Computed values

compound & symmetry & theory & index of refraction from the PBEsol high-frequency dielectric constant & ħω_min of the phonons linking the VBM to the CBM [meV] \\
\hline
WMoO6 & Pm & PBEsol & 2.37 & 10.2 \\